- *RhCl(CO) → *Rh(CO) + *Cl over Rh(100): rev-vdW-DF2 transition-state Rh–Cl bond length for the bond being broken 4.18 Å, rigid-slab imaginary frequency at the first-order saddle point, given as a positive number 35 1/cm, net Bader charge of the adsorbate at the transition state -0.64 e, zero-point energy correction to the forward activation energy -0.02 eV